Computed values

orthorhombic Mn4 N1 Na4 P3 (Pmmn, orthorhombic)
functional: r2SCAN meta-GGA
magnetic moment: 0.00 μB/atom

CuMgO2 (Cmme)
functional: r2SCAN meta-GGA
magnetic moment: 0.00 μB/atom

monoclinic Ca1 Fe1 Mo2 O8 (P2, monoclinic)
functional: r2SCAN+U
magnetic moment: 0.00 μB/atom

wurtzite manganese telluride
functional: r2SCAN+rVV10
magnetic moment: 0.00 μB/atom

PbMn(BO3)2 (R-3)
functional: r2SCAN+U
magnetic moment: 0.00 μB/atom

tetragonal Be2 Co2 Pa1 (I4/mmm, tetragonal)
functional: DFT (PBE)
magnetic moment: 0.00 μB/atom

Tl2CdCl4 (P4/mmm)
functional: r2SCAN+rVV10
magnetic moment: 0.00 μB/atom

ScAu2In (Fm-3m)
functional: DFT (PBE)
magnetic moment: 0.00 μB/atom

LiAlO2 (C2/m)
functional: r2SCAN meta-GGA
magnetic moment: 0.00 μB/atom

triclinic F3 Mn1 O3 V1 (P1, triclinic)
functional: DFT (PBEsol)
magnetic moment: 0.00 μB/atom

Fe2ZrF10 (P-6m2)
functional: r2SCAN meta-GGA
magnetic moment: 0.00 μB/atom

tetragonal Co4 P3 Y1 (P4/mmm, tetragonal)
functional: r2SCAN meta-GGA
remark: the magnetic order is undecided
magnetic moment: 0.00 μB/atom

K4NaAl5Te10 (I4/m)
functional: HSEsol
magnetic moment: 0.00 μB/atom

orthorhombic Ac1 Mn1 O3 (Imma, orthorhombic)
functional: r2SCAN+U
magnetic moment: 0.80 μB/atom

tetragonal Ca1 Rb1 Sb1 (P4/nmm, tetragonal)
functional: r2SCANh
magnetic moment: 0.00 μB/atom

tetragonal Cl1 Hf1 Si1 (P4/nmm, tetragonal)
functional: r2SCAN+rVV10
magnetic moment: 0.00 μB/atom